DFT results

Task: estimate the r2SCAN+rVV10 shifted to the HSE06 gap result for C₃H₃O₃N₃ [C2/c].
Answer: n (λ = 589 nm, E at 40° to a) 1.41, n (E ∥ b, λ = 589 nm) 1.80 and 589 nm refractive index for polarization 39° off the c-axis 1.82

Task: estimate the r2SCAN+rVV10 shifted to the HSE06 gap result for Ca3In2As4 [C2/c].
Answer: 589 nm refractive index for polarization 32° off the c-axis 3.63, n (E ∥ b, λ = 589 nm) 3.91 and n (λ = 589 nm, E at 30° to a) 3.91

Q: What does r2SCAN+rVV10 shifted to the HSE06 gap give for Tl₂HgPaI₆ [R3]?
A: The ordinary-ray index of refraction at a wavelength of 589 nm is 2.03 and the refractive index along the c axis at 589 nm is 2.09.

Task: estimate the r2SCAN+rVV10 shifted to the HSE06 gap result for Rb₂Er₂HfTe₆ [C2/m].
Answer: n(589 nm, E ⊥ ab) 2.68, refractive index along the a axis at 589 nm 3.50 and n (E ∥ b, λ = 589 nm) 3.56

Task: estimate the r2SCAN+rVV10 shifted to the HSE06 gap result for Rb2Te [P63/mmc].
Answer: ordinary-ray index of refraction at a wavelength of 589 nm 2.23 and refractive index along the c axis at 589 nm 2.17

Q: What does r2SCAN shifted to the HSE06 gap give for KSr₄(BO₃)₃ [Ama2]?
A: The refractive index along the a axis at 589 nm is 1.70, the n (E ∥ b, λ = 589 nm) is 1.70 and the refractive index along the c axis at 589 nm is 1.73.

Q: What does r2SCAN+rVV10 shifted to the HSE06 gap give for Ba2HgSb2 [Cmc21]?
A: The refractive index along the a axis at 589 nm is 4.48, the n (E ∥ b, λ = 589 nm) is 4.16 and the refractive index along the c axis at 589 nm is 4.34.

Q: What does r2SCAN shifted to the HSE06 gap give for LiBi₂PdO₆ [R3]?
A: The ordinary-ray index of refraction at a wavelength of 589 nm is 3.23 and the refractive index along the c axis at 589 nm is 2.66.

Q: What does r2SCAN shifted to the HSE06 gap give for KZr2(AsO4)3 [R-3c]?
A: The ordinary-ray index of refraction at a wavelength of 589 nm is 1.70 and the refractive index along the c axis at 589 nm is 1.72.

Task: estimate the r2SCAN+rVV10 shifted to the HSE06 gap result for C₂₈H₂₄N₂O₄S₄ [P-1].
Answer: n (λ = 589 nm, E at 48° to b) 1.06, n (λ = 589 nm, E at 43° to a) 1.37 and 589 nm refractive index for polarization 19° off the c-axis 2.08

Q: What does r2SCAN shifted to the HSE06 gap give for CuCoGeS₄ [Imma]?
A: The refractive index along the a axis at 589 nm is 4.24, the n (E ∥ b, λ = 589 nm) is 4.15 and the refractive index along the c axis at 589 nm is 4.12.

Task: estimate the r2SCAN+rVV10 shifted to the HSE06 gap result for K₂CeMgTe₄ [P2/m].
Answer: refractive index n for 589 nm light polarised almost normal to the a–b plane 2.77, n (λ = 589 nm, E at 7° to a) 3.37 and n (E ∥ b, λ = 589 nm) 3.41

Q: What does r2SCAN+rVV10 shifted to the HSE06 gap give for C₈H₄Cu₃IN₈ [C2/m]?
A: The 589 nm refractive index for polarization 27° off the c-axis is 1.92, the n (λ = 589 nm, E at 62° to a) is 2.22 and the n (E ∥ b, λ = 589 nm) is 2.35.

Task: estimate the r2SCAN shifted to the HSE06 gap result for Cs₃Be₂PaO₆ [P-3m1].
Answer: ordinary-ray index of refraction at a wavelength of 589 nm 1.83 and refractive index along the c axis at 589 nm 1.82

Q: What does r2SCAN+U shifted to the HSE06 gap give for CaV₂(HPO₄)(PO₄)₂ [P2₁/c]?
A: The refractive index n for 589 nm light polarised almost normal to the a–b plane is 1.76, the n (E ∥ b, λ = 589 nm) is 1.78 and the n (λ = 589 nm, E at 4° to a) is 1.84.

Q: What does r2SCAN shifted to the HSE06 gap give for Ho₃ReO₇ [C222₁]?
A: The refractive index along the a axis at 589 nm is 2.19, the n (E ∥ b, λ = 589 nm) is 2.32 and the refractive index along the c axis at 589 nm is 2.22.

Q: What does r2SCAN+rVV10 shifted to the HSE06 gap give for C₁₈H₁₂N₂NiS₂ [P2₁/c]?
A: The 589 nm index of refraction with vibration direction approximately normal to (100) is 2.25, the n (E ∥ b, λ = 589 nm) is 2.44 and the 589 nm refractive index for polarization 9° off the c-axis is 2.75.

Q: What does r2SCAN+U shifted to the HSE06 gap give for NiNbO₄ [I4₁md]?
A: The ordinary-ray index of refraction at a wavelength of 589 nm is 3.62 and the refractive index along the c axis at 589 nm is 3.85.

Q: What does r2SCAN shifted to the HSE06 gap give for YAgSn2S4 [P2/m]?
A: The 589 nm index of refraction with vibration direction approximately normal to (100) is 3.79, the 589 nm refractive index for polarization 3° off the c-axis is 4.10 and the n (E ∥ b, λ = 589 nm) is 4.12.

Q: What does r2SCAN shifted to the HSE06 gap give for strontium metagermanate [P2₁/c]?
A: The refractive index n for 589 nm light polarised almost normal to the a–b plane is 1.69, the n (E ∥ b, λ = 589 nm) is 1.72 and the n (λ = 589 nm, E at 3° to a) is 1.74.

Q: What does r2SCAN+rVV10 shifted to the HSE06 gap give for Rb₂LiSb [Cmcm]?
A: The refractive index along the a axis at 589 nm is 3.09, the n (E ∥ b, λ = 589 nm) is 3.16 and the refractive index along the c axis at 589 nm is 3.18.

Q: What does r2SCAN+rVV10 shifted to the HSE06 gap give for C7H5CuN3O2 [Pnma]?
A: The refractive index along the a axis at 589 nm is 1.88, the n (E ∥ b, λ = 589 nm) is 1.88 and the refractive index along the c axis at 589 nm is 1.82.

Q: What does r2SCAN+rVV10 shifted to the HSE06 gap give for Cs4SBrF [P21/m]?
A: The n (E ∥ b, λ = 589 nm) is 1.78, the n (λ = 589 nm, E at 34° to a) is 1.81 and the 589 nm refractive index for polarization 54° off the c-axis is 1.83.

Q: What does r2SCAN+rVV10 shifted to the HSE06 gap give for K2SnGeBr6 [R3]?
A: The ordinary-ray index of refraction at a wavelength of 589 nm is 2.40 and the refractive index along the c axis at 589 nm is 2.36.

Q: What does r2SCAN+rVV10 shifted to the HSE06 gap give for C₁₆H₁₀ClCuN₅O [P-1]?
A: The n (λ = 589 nm, E at 32° to a) is 1.66, the 589 nm refractive index for polarization 34° off the c-axis is 2.25 and the n (λ = 589 nm, E at 41° to b) is 2.59.

Task: estimate the r2SCAN+U shifted to the HSE06 gap result for Tl₂VF₅ [C2/c].
Answer: 589 nm refractive index for polarization 17° off the c-axis 1.77, n (λ = 589 nm, E at 15° to a) 1.80 and n (E ∥ b, λ = 589 nm) 1.83

Task: estimate the r2SCAN shifted to the HSE06 gap result for CaPbBi₂O₆ [R3].
Answer: ordinary-ray index of refraction at a wavelength of 589 nm 2.41 and refractive index along the c axis at 589 nm 2.32

Task: estimate the r2SCAN+rVV10 shifted to the HSE06 gap result for CaSb₂Te₄ [R-3m].
Answer: ordinary-ray index of refraction at a wavelength of 589 nm 4.92 and refractive index along the c axis at 589 nm 5.25

In experiments on Lu2Si2O7 (C2/m), the refractive index is 1.74 (Ce-doped).
Task: estimate the r2SCAN shifted to the HSE06 gap result for Lu2Si2O7 [C2/m].
Answer: 589 nm refractive index for polarization 3° off the c-axis 1.72, n (E ∥ b, λ = 589 nm) 1.76 and 589 nm index of refraction with vibration direction approximately normal to (100) 1.77

Q: What does r2SCAN shifted to the HSE06 gap+SOC give for BiCuP₂Se₆ [P-31c]?
A: The ordinary-ray index of refraction at a wavelength of 589 nm is 3.72 and the refractive index along the c axis at 589 nm is 2.92.

Task: estimate the r2SCAN shifted to the HSE06 gap result for Zr2Pd2GaBi [I-42d].
Answer: ordinary-ray index of refraction at a wavelength of 589 nm 5.13 and refractive index along the c axis at 589 nm 5.71

Task: estimate the r2SCAN shifted to the HSE06 gap result for strontium tetrahydroborate [Pbcn].
Answer: refractive index along the a axis at 589 nm 1.62, n (E ∥ b, λ = 589 nm) 1.63 and refractive index along the c axis at 589 nm 1.64